Simulation summary

Ti4MoCo [P-3m1] by r²SCAN => magnetic moment per atom 0.00 μB/atom
Sc4Os7Ge6 [Im-3m], (211) surface by r²SCAN => vacuum work function 4.15 eV